## amorphous Ga-Zn oxide (Ga:Zn = 1:1), nearest metal to an H on metal at an O vacancy holding one H (charge +1)
HSE06 ΔSCF on r2SCAN geometries results
remark: not checked against measurements; a learned potential made the glass
scatter (1σ) of the core-level Ga 2p binding-energy shift (over 14 sites where that is Ga): 0.26 eV